Simulation summary

r2SCAN predicts that ScTiNi2 (P4/mmm) has a volume of 14.6 Å³/atom.